Relaxed structures from a DFT study of interstitial H near the interface of GeO2 on Ge(110)

They can include metastable forms and reference structures, such as a clean host or a free molecule. Learned potentials proposed many of the starting structures, and made any amorphous part.

A periodic cell (Ge127H5O71, net moment 1 μB), relaxed in r2SCAN:
203
Lattice="11.3532 0 0 0 12.0419 0 -0.2367 0.3268 27.2834" pbc="T T T"
Ge 2.752 2.087 0.721
Ge 8.482 6.129 0.735
Ge 2.665 10.04 0.813
Ge 8.382 10.101 0.81
Ge 1.334 0.098 0.882
Ge 7.092 0.127 0.923
Ge 7.237 3.997 0.887
Ge 1.321 4.068 0.944
Ge 8.646 1.963 0.976
Ge 2.73 6.061 0.953
Ge 7.022 8.092 1.021
Ge 1.278 8.038 1.051
Ge 4.247 2.106 2.724
Ge 5.585 0.056 2.837
Ge 9.879 6.096 2.827
Ge 4.169 10.086 2.82
Ge 9.817 10.109 2.841
Ge 5.717 4.085 2.856
Ge 4.228 6.071 2.9
Ge -0.026 12.068 2.929
Ge 9.974 2.067 2.992
Ge 11.317 4.098 2.968
Ge 5.617 8.091 3.003
Ge 11.254 8.117 3.023
Ge 2.812 2.086 4.774
Ge 7.005 0.065 4.854
Ge 8.449 2.058 4.902
Ge 1.409 4.098 4.924
Ge 7.052 4.078 4.903
Ge 2.835 6.086 4.927
Ge 8.46 6.089 4.861
Ge 1.389 8.08 4.95
Ge 2.808 10.082 4.872
Ge 8.447 10.121 4.874
Ge 1.413 12.091 4.897
Ge 7.049 8.1 4.978
Ge 4.202 2.082 6.823
Ge 9.896 2.072 6.883
Ge -0.042 4.085 6.902
Ge 5.634 4.083 6.899
Ge 4.23 6.094 6.941
Ge 9.89 6.089 6.88
Ge -0.048 8.095 6.922
Ge 4.22 10.089 6.881
Ge 9.89 10.107 6.865
Ge -0.035 12.112 6.885
Ge 5.614 12.114 6.863
Ge 5.646 8.093 6.986
Ge 2.772 2.085 8.832
Ge 7.067 12.117 8.838
Ge 8.489 2.08 8.883
Ge 1.367 4.103 8.91
Ge 7.07 4.082 8.889
Ge 2.797 6.096 8.92
Ge 8.488 6.092 8.917
Ge 1.364 8.084 8.917
Ge 2.778 10.095 8.868
Ge 8.48 10.104 8.881
Ge 1.367 12.11 8.892
Ge 7.07 8.092 8.986
Ge 4.212 2.081 10.815
Ge 4.238 10.089 10.833
Ge 5.624 12.111 10.804
Ge 9.916 2.111 10.877
Ge -0.041 4.12 10.922
Ge 5.623 4.087 10.862
Ge 4.212 6.086 10.92
Ge -0.029 8.101 10.93
Ge 9.899 10.092 10.877
Ge -0.051 12.112 10.901
Ge 9.858 6.108 10.977
Ge 5.64 8.09 11.005
Ge 7.148 12.121 12.704
Ge 2.787 2.061 12.807
Ge 8.456 2.117 12.828
Ge 1.367 4.068 12.931
Ge 6.948 4.086 12.911
Ge 2.806 6.088 12.926
Ge 1.458 8.128 12.893
Ge 2.914 10.13 12.864
Ge 8.485 10.073 12.87
Ge 1.421 12.071 12.86
Ge 8.367 6.104 12.99
Ge 6.981 8.144 13.106
Ge 5.859 0.254 14.712
Ge 9.852 1.928 14.817
Ge 4.193 2.031 14.799
Ge -0.043 8.063 14.814
Ge -0.058 11.999 14.805
Ge 11.18 3.993 14.868
Ge 5.46 4.129 14.907
Ge 9.898 6.071 14.919
Ge 9.888 10.031 14.854
Ge 4.364 10.365 14.868
Ge 4.166 6.228 14.977
Ge 5.53 8.252 15.225
O 7.012 0.361 16.111
O 3.071 1.644 16.136
O 6.763 3.961 16.119
H 9.003 10.017 16.102
O 3.119 10.702 16.082
O 0.827 4.058 16.345
O 3.017 6.178 16.341
O 0.82 8.143 16.374
O 0.76 11.952 16.387
O 9.088 6.342 16.498
Ge 8.461 1.223 16.69
Ge 2.454 12.166 16.749
O 6.177 8.169 16.9
H 6.317 11.45 17.234
Ge 2.046 7.299 17.253
O 5.614 10.903 17.65
O 11.1 1.915 17.768
Ge 6.926 3.699 17.835
O 9.199 12.054 17.78
Ge 0.24 3.564 17.911
O 8.03 2.371 17.955
O 2.977 8.563 18.006
Ge 9.165 5.82 18.161
Ge 6.122 9.351 18.222
O 2.723 0.245 18.461
O 10.29 4.547 18.503
O 1.307 6.335 18.505
O 5.442 3.184 18.607
O 7.588 5.141 18.558
Ge 10.394 0.721 18.845
O 7.742 9.335 18.895
O 1.58 3.572 19.015
O 9.515 7.146 19.258
O 0.125 11.521 19.416
Ge 2.086 5.15 19.537
O 3.831 5.271 19.466
O 5.093 9.068 19.61
Ge 3.373 8.893 19.674
Ge 1.814 11.714 19.831
Ge 4.79 3.93 20.044
Ge 8.298 8.139 20.031
O 9.894 1.671 20.215
O 6.956 7.092 20.404
O 2.442 10.186 20.373
O 3.07 7.592 20.781
O 3.676 3.041 21.029
O 6.157 4.36 21.036
O 1.941 0.81 21.142
O 1.399 5.407 21.116
O 7.536 0.675 21.321
O 8.799 8.938 21.517
Ge 6.693 5.9 21.618
O 4.678 0.454 21.664
Ge 8.984 1.584 21.677
Ge 1.867 6.92 21.826
Ge 3.338 1.553 21.863
O 8.599 3.205 22.132
O 0.453 7.909 22.09
O 6.297 10.359 22.242
Ge 6.243 12.115 22.328
O 5.342 6.569 22.522
O 8.073 5.749 22.698
Ge 7.741 9.524 22.8
O 9.993 1.013 22.98
O -0.036 10.556 22.964
O 2.638 6.467 23.329
O 2.847 1.834 23.517
Ge 8.627 4.278 23.488
Ge 0.188 8.924 23.484
O 8.543 10.755 23.712
Ge 10.097 11.524 23.77
O 6.42 0.786 23.921
O 7.245 8.249 23.882
Ge 5.713 7.427 23.974
O 10.21 4.507 24.184
O 4.575 3.791 24.345
O 10.136 8.384 24.413
O 4.453 8.534 24.5
O 1.572 8.754 24.576
O 7.458 3.872 24.735
Ge 3.04 3.038 24.771
O 1.77 4.255 24.782
Ge 2.008 7.06 24.82
H 4.021 12.317 24.997
O 0.226 2.158 25.223
Ge 0.094 3.916 25.279
Ge 5.898 4.457 25.256
O 5.759 6.219 25.255
Ge 5.491 12.248 25.309
O 0.476 6.388 25.412
O 10.508 11.65 25.448
O 6.021 10.582 25.61
H 4.09 6.559 25.869
Ge 10.47 7.451 25.869
Ge 4.771 9.427 25.995
O 3.147 6.722 26.111
O 3.22 2.289 26.345
Ge 10.87 1.05 26.399
O 9.075 6.566 26.406
O 3.374 10.302 26.562
O 5.98 1.051 26.75
O 9.354 1.871 26.794
O 5.698 4.12 26.945
H 9.027 10.366 26.851
O -0.211 4.322 26.968
O 11.033 8.489 27.149
O 5.393 8.299 27.157

A periodic cell (Ge127H5O71, charge +1), relaxed in r2SCAN:
203
Lattice="11.3532 0 0 0 12.0419 0 -0.2367 0.3268 27.2834" pbc="T T T"
Ge 8.466 6.158 0.72
Ge 1.311 0.116 0.849
Ge 2.628 6.212 0.767
Ge 2.663 10.076 0.801
Ge 8.328 10.178 0.75
Ge 6.981 0.187 0.859
Ge 8.621 1.977 0.898
Ge 2.692 2.128 0.875
Ge 7.241 4.018 0.869
Ge 1.3 4.139 0.903
Ge 7.044 8.134 1.029
Ge 1.161 8.158 1.026
Ge 4.221 6.131 2.728
Ge 5.567 0.09 2.837
Ge 4.244 2.144 2.794
Ge 5.703 4.131 2.815
Ge 9.851 6.126 2.812
Ge 4.156 10.115 2.815
Ge 9.767 10.174 2.8
Ge 11.318 0.059 2.916
Ge 9.953 2.087 2.924
Ge 11.301 4.134 2.944
Ge 5.627 8.135 2.993
Ge 11.19 8.171 3.024
Ge 7.007 0.106 4.842
Ge 2.78 2.121 4.809
Ge 2.811 6.125 4.794
Ge 1.395 0.078 4.892
Ge 8.446 2.107 4.861
Ge 1.385 4.135 4.907
Ge 7.033 4.122 4.876
Ge 8.45 6.123 4.855
Ge 1.363 8.124 4.925
Ge 2.796 10.117 4.864
Ge 8.432 10.158 4.857
Ge 7.038 8.132 4.977
Ge 4.193 2.114 6.835
Ge 4.208 6.13 6.844
Ge 9.878 10.134 6.85
Ge -0.054 0.102 6.878
Ge 5.609 0.109 6.851
Ge 9.884 2.11 6.858
Ge -0.054 4.124 6.895
Ge 5.619 4.119 6.874
Ge 9.876 6.122 6.876
Ge -0.057 8.124 6.913
Ge 4.212 10.126 6.87
Ge 5.631 8.125 6.974
Ge 2.761 2.112 8.839
Ge 7.063 12.145 8.827
Ge 8.477 2.113 8.862
Ge 1.361 4.133 8.9
Ge 7.056 4.115 8.872
Ge 2.789 6.127 8.859
Ge 8.479 6.121 8.914
Ge 1.358 8.116 8.908
Ge 2.773 10.128 8.861
Ge 8.468 10.126 8.867
Ge 1.354 12.138 8.886
Ge 7.055 8.114 8.977
Ge 4.208 2.103 10.817
Ge 4.234 10.116 10.827
Ge 5.623 12.136 10.798
Ge 9.906 2.139 10.862
Ge -0.045 4.145 10.917
Ge 5.617 4.11 10.852
Ge 4.204 6.11 10.88
Ge -0.032 8.124 10.931
Ge 9.89 10.11 10.866
Ge -0.065 12.136 10.895
Ge 9.854 6.132 10.973
Ge 5.632 8.113 10.998
Ge 7.151 12.141 12.699
Ge 2.781 2.078 12.809
Ge 8.457 2.142 12.825
Ge 1.366 4.089 12.927
Ge 6.939 4.107 12.908
Ge 2.8 6.109 12.902
Ge 1.456 8.151 12.901
Ge 8.482 10.087 12.865
Ge 2.91 10.154 12.859
Ge 1.412 12.09 12.854
Ge 8.37 6.12 12.991
Ge 6.978 8.154 13.099
Ge 5.864 0.268 14.709
Ge 4.188 2.037 14.805
Ge 9.866 1.955 14.815
Ge -0.034 8.081 14.842
Ge -0.059 12.012 14.807
Ge 11.197 4.018 14.883
Ge 5.446 4.141 14.909
Ge 9.905 6.09 14.923
Ge 9.885 10.044 14.853
Ge 4.367 10.377 14.862
Ge 4.144 6.241 14.978
Ge 5.516 8.258 15.21
O 7.033 0.365 16.094
O 3.064 1.632 16.135
O 6.761 3.965 16.105
H 8.988 10.033 16.091
O 3.128 10.687 16.087
O 2.999 6.214 16.345
O 0.852 4.088 16.356
O 0.804 8.145 16.417
O 0.765 11.929 16.385
O 9.084 6.356 16.496
Ge 8.472 1.239 16.68
Ge 2.458 12.15 16.754
O 6.14 8.157 16.89
H 6.342 11.441 17.219
Ge 2.035 7.307 17.301
O 5.628 10.902 17.623
O 11.167 1.922 17.754
Ge 6.927 3.704 17.822
O 9.235 12.068 17.75
Ge 0.266 3.583 17.922
O 8.027 2.373 17.951
O 2.957 8.555 18.091
Ge 9.161 5.816 18.153
Ge 6.115 9.347 18.207
O 2.743 0.225 18.466
O 10.275 4.53 18.478
O 7.577 5.151 18.546
O 5.44 3.196 18.594
O 1.312 6.343 18.568
Ge 10.444 0.719 18.809
O 7.742 9.306 18.859
O 1.57 3.601 19.07
O 9.505 7.122 19.273
O 0.153 11.513 19.412
O 3.853 5.302 19.467
Ge 2.109 5.168 19.596
O 5.111 9.09 19.616
Ge 3.399 8.882 19.749
Ge 1.839 11.7 19.841
Ge 4.819 3.96 20.032
Ge 8.289 8.132 20.021
O 9.938 1.668 20.176
O 2.47 10.192 20.429
O 6.935 7.121 20.462
O 3.19 7.624 20.934
O 3.698 3.082 21.03
O 6.197 4.356 21.023
O 1.964 0.822 21.143
O 1.54 5.402 21.226
O 7.564 0.722 21.314
O 8.816 8.96 21.481
Ge 9.046 1.588 21.643
Ge 6.714 5.89 21.645
O 4.707 0.491 21.662
Ge 3.364 1.581 21.829
Ge 2 6.905 21.97
O 8.707 3.222 22.083
O 0.569 7.886 22.161
O 6.312 10.384 22.203
Ge 6.279 12.134 22.298
O 5.362 6.463 22.614
O 8.12 5.744 22.694
Ge 7.749 9.531 22.758
O 10.043 0.99 22.944
O 0.021 10.527 22.985
O 2.891 1.898 23.507
Ge 8.686 4.269 23.455
O 2.675 6.446 23.524
Ge 0.246 8.901 23.533
O 8.562 10.754 23.679
Ge 10.127 11.499 23.735
O 7.235 8.276 23.838
O 6.425 0.737 23.934
Ge 5.758 7.374 24.032
O 10.274 4.512 24.152
O 4.661 3.867 24.323
O 10.145 8.361 24.387
O 4.446 8.423 24.559
Ge 3.131 3.138 24.691
O 7.521 3.778 24.677
O 1.57 8.748 24.702
H 3.977 12.154 24.828
O 1.835 4.261 24.954
Ge 2.045 7.068 25.017
O 0.271 2.16 25.201
Ge 6.023 4.494 25.236
Ge 5.435 12.11 25.221
Ge 0.104 3.914 25.285
O 6.12 6.225 25.296
O 10.526 11.648 25.42
O 0.454 6.373 25.482
O 6.007 10.497 25.627
Ge 10.442 7.454 25.859
Ge 4.745 9.336 26.033
Ge 10.863 1.057 26.351
O 3.379 2.376 26.385
O 9.073 6.538 26.406
O 3.09 6.787 26.386
H 4.309 2.04 26.552
O 3.38 10.287 26.564
O 5.668 0.993 26.717
O 9.327 1.85 26.726
H 8.976 10.467 26.795
O 5.753 4.032 26.891
O 11.102 4.246 26.977
O 10.921 8.559 27.128
O 5.373 8.277 27.242

A periodic cell (Ge127H5O71, charge +1), relaxed in r2SCAN:
203
Lattice="11.3532 0 0 0 12.0419 0 -0.2367 0.3268 27.2834" pbc="T T T"
Ge 2.829 2.058 0.669
Ge 8.435 6.137 0.695
Ge 1.319 0.147 0.846
Ge 7.255 3.977 0.837
H 1.912 5.202 0.792
Ge 2.895 6.543 0.762
Ge 2.679 10.143 0.788
Ge 8.378 10.126 0.758
Ge 7.058 0.125 0.891
Ge 8.638 1.938 0.927
Ge 1.103 3.769 0.947
Ge 7.027 8.126 1.009
Ge 1.159 8.257 1.017
Ge 4.255 2.13 2.721
Ge 5.589 0.076 2.827
Ge 5.757 4.081 2.805
Ge 4.332 6.115 2.79
Ge 9.822 6.127 2.792
Ge 4.17 10.111 2.813
Ge 9.794 10.136 2.807
Ge -0.02 0.037 2.912
Ge 9.933 2.044 2.966
Ge 11.224 4.112 3.008
Ge 11.213 8.135 3.034
Ge 5.672 8.155 3.01
Ge 6.998 0.079 4.85
Ge 2.804 2.098 4.756
Ge 2.822 6.112 4.791
Ge 1.406 0.065 4.886
Ge 8.436 2.073 4.893
Ge 1.407 4.11 4.896
Ge 7.049 4.101 4.886
Ge 8.457 6.111 4.86
Ge 1.386 8.111 4.928
Ge 2.809 10.108 4.859
Ge 8.455 10.15 4.863
Ge 7.064 8.129 4.999
Ge 4.197 2.098 6.809
Ge 4.221 6.112 6.843
Ge -0.036 0.09 6.878
Ge 5.612 0.09 6.858
Ge 9.897 2.093 6.867
Ge -0.037 4.108 6.889
Ge 5.627 4.101 6.875
Ge 9.89 6.105 6.874
Ge -0.047 8.109 6.912
Ge 4.215 10.11 6.874
Ge 9.895 10.125 6.854
Ge 5.637 8.114 6.979
Ge 2.771 2.098 8.825
Ge 7.069 12.132 8.829
Ge 8.487 2.099 8.867
Ge 1.37 4.117 8.898
Ge 7.064 4.1 8.871
Ge 2.795 6.114 8.855
Ge 8.488 6.106 8.911
Ge 1.364 8.102 8.909
Ge 2.777 10.113 8.862
Ge 8.477 10.114 8.867
Ge 1.365 12.125 8.888
Ge 7.064 8.1 8.979
Ge 4.214 2.091 10.808
Ge 5.623 4.098 10.848
Ge 4.241 10.102 10.826
Ge 5.629 12.123 10.798
Ge 9.911 2.125 10.866
Ge -0.041 4.132 10.914
Ge 4.211 6.098 10.874
Ge -0.028 8.112 10.93
Ge 9.895 10.099 10.867
Ge -0.059 12.123 10.895
Ge 9.858 6.119 10.972
Ge 5.639 8.1 10.998
Ge 7.154 12.129 12.699
Ge 2.784 2.068 12.801
Ge 8.458 2.131 12.824
Ge 1.367 4.078 12.925
Ge 6.942 4.097 12.904
Ge 2.802 6.097 12.893
Ge 1.461 8.141 12.898
Ge 2.919 10.141 12.859
Ge 8.485 10.076 12.865
Ge 1.42 12.077 12.853
Ge 8.372 6.109 12.989
Ge 6.98 8.143 13.102
Ge 5.864 0.259 14.708
Ge 9.864 1.946 14.813
Ge 4.188 2.026 14.799
Ge -0.031 8.073 14.838
Ge -0.059 12.007 14.802
Ge 11.194 4.008 14.88
Ge 5.446 4.132 14.902
Ge 9.906 6.083 14.922
Ge 9.89 10.037 14.851
Ge 4.372 10.366 14.868
Ge 4.141 6.228 14.969
Ge 5.513 8.242 15.215
O 7.026 0.371 16.094
O 3.067 1.622 16.13
O 6.765 3.964 16.093
H 8.993 10.026 16.09
O 3.106 10.68 16.064
O 2.98 6.197 16.321
O 0.842 4.073 16.355
O 0.806 8.143 16.411
O 0.758 11.939 16.382
O 9.083 6.362 16.49
Ge 8.47 1.236 16.68
Ge 2.454 12.143 16.75
O 6.126 8.126 16.897
H 6.335 11.425 17.208
Ge 2.033 7.294 17.293
O 5.61 10.868 17.565
O 11.134 1.921 17.756
Ge 6.925 3.706 17.812
O 9.218 12.063 17.754
O 8.032 2.382 17.941
Ge 0.246 3.578 17.921
Ge 9.15 5.825 18.15
O 2.975 8.531 18.074
Ge 6.1 9.332 18.201
O 10.264 4.539 18.474
O 7.566 5.158 18.534
O 2.739 12.246 18.46
O 5.437 3.193 18.574
O 1.303 6.335 18.557
Ge 10.42 0.719 18.82
O 7.727 9.305 18.852
O 1.551 3.591 19.065
O 9.489 7.13 19.27
O 3.84 5.292 19.439
O 0.137 11.513 19.404
Ge 2.099 5.156 19.586
O 5.097 9.11 19.616
Ge 3.387 8.877 19.738
Ge 1.823 11.695 19.836
Ge 4.802 3.947 20.012
Ge 8.268 8.133 20.021
O 9.904 1.667 20.183
O 6.913 7.116 20.445
O 2.434 10.172 20.41
O 3.181 7.611 20.915
O 3.672 3.063 20.985
O 6.167 4.358 21.013
O 1.947 0.813 21.133
O 1.533 5.393 21.215
O 7.545 0.681 21.315
O 8.784 8.961 21.483
Ge 6.678 5.893 21.637
O 4.687 0.49 21.652
Ge 9.01 1.568 21.651
Ge 3.341 1.582 21.829
Ge 1.996 6.894 21.957
O 8.652 3.192 22.108
O 0.564 7.872 22.156
O 6.279 10.379 22.227
Ge 6.245 12.132 22.314
O 5.337 6.484 22.606
O 8.08 5.732 22.685
Ge 7.719 9.528 22.766
O 10.029 0.967 22.935
O 0.012 10.51 22.971
O 2.865 1.903 23.486
Ge 8.612 4.256 23.467
O 2.675 6.448 23.512
Ge 0.244 8.89 23.525
O 8.551 10.736 23.689
Ge 10.115 11.478 23.725
O 7.228 8.266 23.85
O 6.417 0.768 23.927
Ge 5.744 7.373 24.036
O 10.197 4.525 24.169
O 4.557 3.923 24.34
O 10.148 8.343 24.385
O 4.446 8.448 24.55
Ge 3.062 3.1 24.736
O 7.443 3.779 24.688
O 1.56 8.727 24.704
O 1.745 4.262 24.853
H 3.996 12.274 24.941
Ge 2.029 7.043 25.003
O 0.2 2.119 25.15
Ge 0.057 3.869 25.229
Ge 5.935 4.487 25.247
O 6.087 6.224 25.303
Ge 5.461 12.209 25.281
O 10.525 11.599 25.413
O 0.463 6.372 25.551
O 5.996 10.546 25.612
Ge 10.448 7.459 25.866
Ge 4.742 9.395 25.998
Ge 10.861 1.011 26.334
O 3.242 2.298 26.294
O 3.141 6.754 26.332
O 9.074 6.552 26.408
O 3.339 10.297 26.529
O 5.887 1.007 26.751
O 9.33 1.784 26.759
H 9.02 10.416 26.8
O 5.712 4.069 26.922
O 11.02 4.191 26.936
O 10.924 8.577 27.13
O 5.303 8.354 27.274

A periodic cell (Ge127H5O71, charge +1), relaxed in r2SCAN:
203
Lattice="11.3532 0 0 0 12.0419 0 -0.2367 0.3268 27.2834" pbc="T T T"
Ge 2.78 2.083 0.696
Ge 8.461 6.122 0.726
Ge 2.678 10.106 0.799
Ge 8.386 10.112 0.775
Ge 1.32 0.13 0.867
Ge 7.086 0.128 0.898
Ge 8.655 1.953 0.933
Ge 1.306 4.03 0.887
Ge 7.24 3.976 0.866
Ge 2.59 6.132 0.917
Ge 7.031 8.107 1
Ge 1.21 8.164 1.018
Ge 4.248 2.113 2.714
Ge 5.591 0.069 2.819
Ge 5.729 4.078 2.828
Ge 4.265 6.09 2.788
Ge 9.865 6.106 2.809
Ge 4.169 10.103 2.813
Ge 9.811 10.128 2.816
Ge -0.023 0.038 2.92
Ge 9.986 2.082 2.945
Ge 11.326 4.123 2.942
Ge 5.634 8.121 2.978
Ge 11.236 8.13 3.029
Ge 7.021 0.082 4.832
Ge 2.814 2.094 4.761
Ge 2.827 6.098 4.831
Ge 1.412 0.062 4.888
Ge 8.464 2.082 4.867
Ge 1.41 4.105 4.903
Ge 7.053 4.095 4.886
Ge 8.465 6.101 4.854
Ge 1.392 8.101 4.938
Ge 2.811 10.101 4.863
Ge 8.452 10.132 4.856
Ge 7.053 8.11 4.965
Ge 5.629 0.091 6.845
Ge 4.205 2.093 6.81
Ge -0.035 0.083 6.875
Ge 9.899 2.088 6.861
Ge -0.037 4.101 6.889
Ge 5.637 4.094 6.88
Ge 4.235 6.108 6.863
Ge 9.893 6.101 6.875
Ge -0.044 8.105 6.915
Ge 4.229 10.109 6.868
Ge 9.894 10.117 6.851
Ge 5.649 8.109 6.967
Ge 2.777 2.094 8.824
Ge 7.075 12.129 8.825
Ge 8.493 2.095 8.864
Ge 1.375 4.114 8.897
Ge 7.071 4.096 8.875
Ge 2.801 6.111 8.864
Ge 8.493 6.103 8.912
Ge 1.372 8.1 8.908
Ge 2.787 10.112 8.857
Ge 8.482 10.112 8.867
Ge 1.369 12.121 8.883
Ge 7.071 8.099 8.973
Ge 4.217 2.09 10.809
Ge 5.627 4.097 10.849
Ge 4.245 10.1 10.824
Ge 5.633 12.122 10.794
Ge 9.92 2.124 10.861
Ge -0.033 4.132 10.916
Ge 4.217 6.097 10.879
Ge -0.022 8.111 10.929
Ge 9.901 10.097 10.867
Ge -0.052 12.121 10.891
Ge 9.864 6.119 10.974
Ge 5.645 8.1 10.995
Ge 7.159 12.128 12.694
Ge 2.788 2.07 12.802
Ge 8.462 2.13 12.816
Ge 1.425 12.079 12.848
Ge 1.374 4.082 12.93
Ge 6.95 4.097 12.903
Ge 2.812 6.102 12.899
Ge 1.463 8.14 12.899
Ge 2.92 10.141 12.856
Ge 8.491 10.075 12.865
Ge 8.377 6.112 12.992
Ge 6.982 8.145 13.103
Ge 5.865 0.263 14.7
Ge 9.866 1.943 14.804
Ge 4.194 2.033 14.796
Ge -0.028 8.071 14.841
Ge -0.053 12.008 14.794
Ge 11.193 4.007 14.881
Ge 5.454 4.136 14.898
Ge 9.907 6.083 14.93
Ge 9.896 10.038 14.852
Ge 4.37 10.371 14.864
Ge 4.156 6.233 14.972
Ge 5.524 8.256 15.229
O 7.022 0.382 16.091
O 3.086 1.633 16.141
O 6.763 3.982 16.102
H 9.002 10.035 16.093
O 3.118 10.688 16.075
O 2.987 6.175 16.32
O 0.828 4.071 16.367
O 0.816 8.137 16.414
O 0.763 11.961 16.376
O 9.092 6.355 16.506
Ge 8.472 1.239 16.672
Ge 2.458 12.155 16.745
O 6.161 8.174 16.907
H 6.339 11.461 17.211
Ge 2.047 7.283 17.282
O 5.627 10.918 17.617
O 11.109 1.924 17.778
Ge 6.928 3.709 17.817
O 9.196 12.068 17.767
O 8.05 2.397 17.931
Ge 0.235 3.577 17.933
O 3.012 8.511 18.051
Ge 9.153 5.827 18.168
Ge 6.117 9.371 18.218
O 10.283 4.56 18.518
O 2.72 12.25 18.459
O 5.451 3.172 18.587
O 7.571 5.153 18.553
O 1.324 6.339 18.564
Ge 10.386 0.73 18.843
O 7.732 9.332 18.905
O 1.556 3.579 19.062
O 9.481 7.136 19.291
O 0.102 11.518 19.415
O 3.851 5.266 19.461
Ge 2.108 5.142 19.577
O 5.097 9.14 19.623
Ge 3.39 8.885 19.715
Ge 1.794 11.686 19.822
Ge 4.807 3.914 20.026
Ge 8.257 8.131 20.048
O 9.879 1.681 20.214
O 6.897 7.108 20.44
O 2.392 10.149 20.375
O 3.193 7.622 20.902
O 3.689 3.021 21.004
O 6.17 4.338 21.028
O 1.932 0.79 21.127
O 1.537 5.39 21.207
O 7.537 0.627 21.3
O 8.763 8.905 21.547
Ge 6.685 5.878 21.627
O 4.667 0.427 21.662
Ge 8.974 1.549 21.674
Ge 3.331 1.536 21.833
Ge 2.001 6.899 21.923
O 8.564 3.149 22.183
O 0.565 7.86 22.168
O 6.272 10.338 22.276
Ge 6.237 12.095 22.31
O 5.331 6.471 22.586
O 8.089 5.734 22.678
Ge 7.705 9.485 22.829
O 9.988 0.946 22.958
O -0.022 10.508 22.977
O 2.828 1.831 23.485
Ge 8.619 4.272 23.492
O 2.708 6.46 23.483
Ge 0.225 8.892 23.522
O 8.542 10.684 23.756
Ge 10.088 11.468 23.762
O 6.442 0.785 23.896
O 7.176 8.223 23.92
Ge 5.656 7.381 24.016
O 10.213 4.513 24.178
O 4.573 3.768 24.335
O 10.155 8.312 24.395
O 4.377 8.469 24.567
Ge 3.033 3.019 24.744
O 1.572 8.756 24.686
O 7.458 3.917 24.766
O 1.759 4.235 24.807
Ge 2.025 7.075 24.937
H 4.029 12.322 24.95
O 0.211 2.104 25.162
Ge 0.077 3.853 25.248
Ge 5.873 4.444 25.268
O 5.679 6.204 25.331
Ge 5.497 12.254 25.271
O 10.519 11.601 25.439
O 0.516 6.399 25.555
O 6.016 10.576 25.561
Ge 10.458 7.448 25.89
Ge 4.765 9.45 25.991
H 4.082 6.572 26.15
O 3.216 2.261 26.317
O 3.11 6.679 26.342
Ge 10.862 1.017 26.363
O 9.08 6.536 26.412
O 3.377 10.343 26.55
O 5.97 1.041 26.727
O 9.34 1.834 26.745
H 9.021 10.393 26.812
O 11.113 4.237 26.942
O 5.672 4.089 26.957
O 10.944 8.554 27.15
O 5.364 8.327 27.174
